Calculated properties

monoclinic SrPb2O2Br2 (space group C2/m), on the lattice of SrPb2O2Cl2 / r2SCAN+rVV10 / mean nearest-neighbour distance: 2.491 Å / average distance from the Br site to its 2 nearest neighbors: 2.971 Å